Calculated properties

We ran PBE0-D3(BJ)/SMD//B3LYP-D4 on the hydrolysis of the Si–H bond of the silicon cluster model SiH$_{2}$(SiH$_{3}$)-H in water (+3 explicit H2O, pure H2O, associative, not the lowest path found) (remark: this method missed its lab check) and found that its Gibbs free energy barrier at 25 °C (largest rise from the reactants or any preceding minimum) is 121.0 kJ/mol.